First-principles data

Calculations on an O atom (bonded to 1 In and 3 Zn; 3.24 Å from the defect) at interstitial H (charge -1; as a hydroxyl; nearest metals In at 2.5 Å, In at 2.6 Å, In at 2.8 Å, In at 2.9 Å and In at 3.3 Å) in amorphous In-Zn oxide (In:Zn = 1:2) with r2SCAN (remark: such values missed their lab check; a learned potential made the glass; metals trap two of the electrons, and in HSE06 such forms are almost never as stable as charge +1; includes a lasting rearrangement of the glass) yield a C_Q(¹⁷O) of -2.98 MHz and a quadrupolar asymmetry parameter ηQ of 0.87.
With ωB97M-V/SMD//B3LYP-D4, we obtain for the aqueous reaction HOCl + SiH(GeH3)3 → HCl + SiH(GeH3)2(OGeH3) (undissociated molecules at 1 mol/L in pure water, no explicit solvent) (remark: checked against only a few measurements) a reaction Gibbs energy ΔrG at 25 °C of -323.3 kJ/mol and a ΔE_rxn (electronic) of -326.7 kJ/mol.
Calculations on interstitial H near the Si2N2O/Si(001) interface (0.1 Å into the amorphous Si2N2O from interface 2, bonded to 1 N at charge +1, bonded to 1 Si at charge -1) with HSE06 (remark: one site in one model; its depth differs with its charge; this method missed its lab check; includes rebonding) yield a mass-weighted structural difference between the equilibrium geometries in charge states +1 and -1 of 6.8 amu^½ Å.
Calculations on a substitutional iridium impurity at the gallium site in monoclinic Ga2O3 (octahedral Ga site, neutral) with PBEsol yield a radial distance R of the 4 nearest O atoms from Ir of 2.04 angstrom, a radial force constant kr between Ir and each of its 4 nearest O neighbours of 11.9 eV/Å², a d(Ir–O) for the 5th–6th nearest O atoms of 2.06 angstrom and an Ir–O stretching force constant for the 5th to 6th nearest O atoms of 9.7 eV/Å².
With rev-vdW-DF2 on r2SCAN+rVV10 geometries, we obtain for one N2 molecule in amorphous Sc2O3 (remark: not checked against measurements; a learned potential made the glass; for the intact gas, which may also react with the glass) an energy of solution at the energetically preferred site (w.r.t. the free gas, negative means bound, median of 5 model cells) of 1.89 eV.
With r2SCAN+rVV10, we obtain for the reaction O-H* + O-PO(OMe)2* → (O)2PO(OMe)* + MeOH (later ligand exchange; following O-H* + PO(OMe)3 → O-PO(OMe)2* + MeOH; the grafted P is bonded to one O of the surface) on OH-terminated amorphous SiO2 (4.1 OH nm⁻²) (1.45 nm² cell) (remark: this method missed its lab check on barriers; one patch of a glass that a learned potential made) an energy barrier of 2.25 eV and a reverse activation barrier Ea,r with respect to the adsorbed products of 1.77 eV.
With HSE06, we obtain for As on Ge's site next to a vacancy of Ge in diamond-cubic Ge (Fd-3m) (at the measured lattice, charge 0, spin 1/2, about Cs symmetry, nucleus: Ge with 3 Ge at 2.47 to 2.48 Å, with the most spin) (remark: probably depends on the cell's size; sensitive to the k-mesh; rough, as it's sensitive to the k-mesh; the isotropic part lacks core polarization) a ⁷³Ge hyperfine principal value A1 (ordered by increasing magnitude) of -160 MHz, a ⁷³Ge principal hyperfine coupling constant of intermediate magnitude of -160 MHz and a germanium-73 hyperfine interaction along the principal axis of strongest coupling of -204 MHz.
With HSE06, we obtain for Se on O's site in monoclinic HfO2 (P21/c) (charge +3, spin 1/2, on the O site with 3 Hf at a mean 2.08 Å, about C1 symmetry, nucleus: O with 1 Se at 1.93 Å and 3 Hf at 2.17 to 2.30 Å, 1.93 Å from the atom with the most spin) (remark: this charge is never the stable one) a net p-electron spin within the atom's projector augmented-wave sphere of 0.121 electrons.
Calculations on R3m InGaZnO4 with 11.1% of the Zn atoms replaced by B (1.4×10²¹ cm⁻³) (crystal with Ga and Zn in separate layers, periodic array of neutral dopants, at the undoped r2SCAN lattice, site symmetry m, no spin-orbit coupling) with TASK on r2SCAN geometries (remark: not checked against measurements; another form is close in energy, and other methods may prefer it) yield a zone-folding-corrected Fermi velocity ratio vF(doped)/vF(undoped band) of 0.98, a spectral weight retained by the unfolded band at EF of 94 %, a B character of the band at the Fermi surface of 0.4 % and a band weight on replaced host atom (undoped, at FS) of 0.8 %.
With TASK on r2SCAN geometries, we obtain for Si3Ge (P-4m2) with a substitutional Tl concentration of 7.5×10²⁰/cm³ (2.08% of Si lattice sites) (ordered alloy, periodic array of neutral dopants, site beside 2 Si and 2 Ge, at the undoped r2SCAN lattice, site symmetry mm2, no spin-orbit coupling) (remark: not checked against measurements; another form is close in energy, and other methods may prefer it) a distance of EF below the VB edge of 0.250 eV and an EC − EF of 0.857 eV.
With r2SCAN+rVV10//rev-vdW-DF2, we obtain for the reaction O2* → 2 O* on Ru(10-15) precovered with 0.6 cymene per nm² (1.69 nm² cell, cymene: p-cymene) (remark: the same calculation in rev-vdW-DF2 missed its lab check on clean surfaces' barriers; the search may have missed a lower arrangement of the layer) an activation barrier for the back reaction starting from separately adsorbed products of 3.88 eV.
Calculations on atomic N on MeCp-precovered (1.9 nm⁻²) Rh(111) (1.57 nm² cell) with RPBE//rev-vdW-DF2 (remark: the same calculation in rev-vdW-DF2 missed its lab check on clean surfaces; the clean surface's cell may differ in width) yield a weakening of adsorption relative to the clean surface (positive if weaker) of 0.03 eV.
With LDA on r2SCAN+rVV10 geometries, we obtain for a polar Pca2_1 Hf0.5Zr0.5O2(001) slab between the O faces of two IrO2(100) electrodes shorted together (8 cation planes thick, ordered alloy, rutile IrO2 strained to fit the film, abrupt single-domain model, polarization counted from cubic fluorite, with 1/2 O added and 1/2 H added for each outermost cation at its top interface, polarized toward the top interface) (remark: not checked against measurements; sensitive to spin) an out-of-plane electric field in the film (negative when opposite to the polarization) of 0.7 MV/cm.
Calculations on substitutional Hf on the Ru site in amorphous Ru50Ti50 (mean over sites) with RPBE on r2SCAN geometries (remark: the same calculation in r2SCAN missed its lab check; a learned potential made the glass; some hops end in hardly any well; only 2 sites gave a value; sites were chosen for an easy hop of the host's atom) yield an activation energy of the vacancy hop relative to that of Ru itself (difference in barriers minus vacancy binding) of -0.14 eV.
With rev-vdW-DF2//r2SCAN+rVV10, we obtain for the reaction O-H* + O-Zr(NMe2)3* → (O)2Zr(NMe2)2* + HNMe2 (later ligand exchange; following O-H* + Zr(NMe2)4 → O-Zr(NMe2)3* + HNMe2; the grafted Zr is bonded to one O and two OH of the surface) on hydroxylated hexagonal La2O3(0001) surface with 10.0 OH/nm² (1.20 nm² cell) (remark: not checked against measurements) an energy of reaction to the separated products of 0.06 eV, a reaction energy with products still adsorbed of -0.53 eV and a desorption energy of the gaseous product of 0.59 eV.
With RPBE on r2SCAN+rVV10 geometries, we obtain for a wurtzite-phase Al0.67Sc0.33N(0001) layer between two molybdenum (110) contacts held at the same potential (8 cation planes thick, ordered alloy with zigzag chains of the rarer cation, bcc Mo strained to fit the film, single domain, with 1/3 O added for each outermost cation at its top interface, at the top electrode) (remark: the same calculation in r2SCAN+rVV10 missed its lab check; an interface reacted; includes any change in the interface's bonding) a switching-induced shift of the electron injection barrier (P away from minus toward the electrode) of 0.14 eV.
Calculations on an O atom (bonded to 3 In; 3.44 Å from the defect) at an O vacancy (charge 0; the missing O was bonded to 3 In; nearest metals In at 1.7 Å, In at 2.1 Å, In at 3.4 Å, In at 3.6 Å and In at 3.8 Å) in amorphous In-Zn mixed oxide with a molar In-to-Zn ratio of 2:1 with r2SCAN (remark: not checked against measurements; a learned potential made the glass; it may ionize in a larger cell; with the core hole its sign may differ) yield an O 1s XPS binding energy shift (initial-state approximation) referenced to the mean of all O sites in the defect-free film of -0.46 eV and an initial-state chemical shift of the O 1s XPS binding energy from the same atom's defect-free value of -0.16 eV.
With transition-state theory on rev-vdW-DF2//r2SCAN+rVV10, we obtain for the reaction Si-N-H* + AlCl3 → Si-N-AlCl2* + HCl (next cycle's ligand exchange; following N-H* + SiCl4 → N-SiCl3* + HCl and then N-SiCl3* + NH3 → N-SiCl2(NH2)* + HCl and then N-SiCl2(NH2)* + NH3 → N-SiCl(NH2)2* + HCl and then N-SiCl(NH2)2* + NH3 → N-Si(NH2)3* + HCl; the grafted Si is bonded to one NH of the surface) on β-Si3N4(0001) (NH2: 6.0/nm², NH: 6.0/nm²) (1.50 nm² cell) (remark: r2SCAN+rVV10 missed its lab check on barriers; the products lie above the transition state) a log10 of the rate constant (s⁻¹) for reaction from the adsorbed state at 100 °C of 2.1, a log10 of the rate constant (s⁻¹) for reaction from the adsorbed state at 200 °C of 4.2, a log10 of the rate constant (s⁻¹) for reaction from the adsorbed state at 300 °C of 5.6 and a log10 of the rate constant (s⁻¹) for reaction from the adsorbed state at 400 °C of 6.6.
With RPBE, we obtain for a bromine interstitial defect in Ni (No. 225) (ferromagnetic, under 1 bar each of HBr and H2, if no compound forms) (remark: not checked against measurements; the small cell strains the interstitial, raising its energy) a log10 of the bromine solubility (atoms per host atom) at 100 °C of -95.7, a log10 of the bromine solubility (atoms per host atom) at 400 °C of -55.1 and a log10 of the bromine solubility (atoms per host atom) at 800 °C of -36.1.
Calculations on a substitutional iridium impurity at the zirconium site in baddeleyite (ZrO2) (charge -2, spin 1/2, about C1 symmetry, nucleus: Zr with 7 O at 2.05 to 2.22 Å, 3.58 Å from the atom with the most spin) with r2SCAN on HSE06 geometries (remark: not checked against measurements; this charge is never the stable one) yield a quadrupolar coupling constant of ⁹¹Zr of -20.1 MHz.
Calculations on a wurtzite-phase Al0.67Sc0.33N(0001) layer between two platinum (111) contacts held at the same potential (8 cation planes thick, ordered alloy with zigzag chains of the rarer cation, fcc Pt strained to fit the film, abrupt single-domain model, with Hf in place of all the outermost cations at its top interface, at the bottom electrode) with r2SCAN+rVV10 (remark: this method missed its lab check; includes any change in the interface's bonding) yield a switching-induced shift of the electron injection barrier (P away from minus toward the electrode) of -0.35 eV and an effective screening length λ_eff of -0.015 angstrom.
Calculations on SiH2(OH)-GeH3 (SiGe cluster model) + HF + H3O⁺ at TS1 of aqueous Si-Ge bond cleavage (3 further explicit waters, etchant at 1 mol/L, its parts already together, associative path; at this point: Si-F forms and H transfer) with ωB97M-V/SMD//B3LYP-D4 yield a Wiberg index of the scissile Si–Ge bond to the leaving group of 0.87, a net atomic charge of the silicon centre from intrinsic atomic orbitals of 0.99 e, an intrinsic atomic orbital (IAO) charge of the departing germanium of 0.08 e and a bond order (Wiberg) of the nascent Si–F bond of 0.22.
With PBEsol, we obtain for a periodic (101) heterostructure of rutile-structured TiO2 and HfO2 (1 and 3 cation planes in turn, stress-free, space group Pc, the ideal rutile cell's axes) (remark: not checked against measurements; undoped rutile TiO2 comes out much too soft) a mean polar off-centring of titanium along the a axis of 0.156 angstrom, a polar displacement parallel to b averaged over titanium sites of 0.000 angstrom and an average Ti polar off-centering along c of 0.077 angstrom.
With RPBE//rev-vdW-DF2, we obtain for CH3CH2CH adsorbed on Al/Cu-terminated η2-CuAl(001) (axes b < c < a) (remark: the same calculation in rev-vdW-DF2 missed its lab check) a formation energy ΔEf with respect to gaseous CH4 and H2 of 2.75 eV.